{"formula": "amorphous Si30B8O72 (borosilicate glass, 4 B : 15 Si)", "case": "reaction Si-O + HCl → Si-Cl + H-O of one molecule with one Si-O bond, at one 1.62 Å bond picked as typical, with the attacked Si bonded to 4 O, and the leaving O to 2 Si at an angle of 151° to the bond", "xc": "r2SCAN+rVV10", "remark": "the glass is a bond-switching model; rough, as the saddle's unstable mode wasn't resolved", "ZPE correction to the TS energy (relative to the gas-phase molecule and the empty glass) [eV]": 0.09}
{"formula": "β-Si3N4(0001) surface with 6.0 NH2/nm² and 6.0 NH/nm²", "case": "reaction N-SiH2(NEt2)* + NH2 → N-SiH(NH2)(NEt2)* + H (ligand's substitution by a radical; following N-H* + SiH2(NEt2)2 → N-SiH2(NEt2)* + HNEt2; the grafted Si is bonded to one NH of the surface), 1.50 nm² cell", "xc": "r2SCAN+rVV10", "ZPE(TS) − ZPE(separated reactants) [eV]": 0.11, "ΔE_ZPE of the overall reaction, from separated reactants to separated products [eV]": -0.02}
{"formula": "a-La2Hf2O7", "case": "reaction La-O + NH3 → La-NH2 + H-O of one molecule with one La-O bond, at one 2.43 Å bond picked for a low transition state, with the attacked La bonded to 5 O, and the leaving O to 1 Hf and 2 La at angles of 118° and 129° to the bond", "xc": "r2SCAN+rVV10", "remark": "a learned potential made the glass; other bonds change too; the attacked bond doesn't fully break", "ZPE correction to the TS energy (relative to the gas-phase molecule and the empty glass) [eV]": -0.03, "zero-point contribution to the energy of reaction (referenced to the isolated molecule and pristine glass) [eV]": 0.08}
{"formula": "a-WO3", "case": "reaction W-O + NH3 → W-NH2 + H-O of one molecule with one W-O bond, at one 1.93 Å bond picked as typical, with the attacked W bonded to 6 O, and the leaving O to 2 W at an angle of 109° to the bond", "xc": "r2SCAN+rVV10", "remark": "a learned potential made the glass; its cells are open ones, with large voids; the attacked bond doesn't fully break", "ZPE correction to the TS energy (relative to the gas-phase molecule and the empty glass) [eV]": 0.00, "zero-point contribution to the energy of reaction (referenced to the isolated molecule and pristine glass) [eV]": 0.10}
{"formula": "hexagonal La2O3(0001) hydroxylated to 10.0 OH/nm²", "case": "reaction O-H* + WF6 → O-WF5* + HF (first ligand exchange), 1.20 nm² cell", "xc": "r2SCAN+rVV10", "remark": "other bonds change too", "ZPE(TS) − ZPE(separated reactants) [eV]": 0.02, "ΔE_ZPE of the overall reaction, from separated reactants to separated products [eV]": 0.01}
{"formula": "a-TiSi2O6", "case": "reaction Si-O + H2O → Si-OH + H-O of one molecule with one Si-O bond, at one 1.61 Å bond picked as typical, with the attacked Si bonded to 4 O, and the leaving O to 1 Si and 1 Ti at an angle of 139° to the bond", "xc": "r2SCAN+rVV10", "remark": "a learned potential made the glass; other bonds change too; the attacked bond doesn't fully break; a higher saddle may lie on the way; counted from a lower form of the glass", "ZPE correction to the TS energy (relative to the gas-phase molecule and the empty glass) [eV]": 0.10}
{"formula": "unpassivated monoclinic HfO2(-111) surface", "case": "reaction CCTBA → CO* + C11H10Co2O5* (dissociative adsorption), 1.31 nm² cell", "xc": "r2SCAN+rVV10", "ZPE(TS) − ZPE(separated reactants) [eV]": -0.09, "ZPE correction to the reaction energy, separated reactants → product [eV]": -0.03}
{"formula": "a-MgSiO3", "case": "reaction Mg-O + NH3 → Mg-NH2 + H-O of one molecule with one Mg-O bond, at one 1.97 Å bond picked for a low transition state, with the attacked Mg bonded to 4 O, and the leaving O to 1 Si and 2 Mg at angles of 91° and 141° to the bond", "xc": "r2SCAN+rVV10", "remark": "a learned potential made the glass; other bonds change too; the attacked bond doesn't fully break", "ZPE correction to the TS energy (relative to the gas-phase molecule and the empty glass) [eV]": 0.08, "zero-point contribution to the energy of reaction (referenced to the isolated molecule and pristine glass) [eV]": 0.10}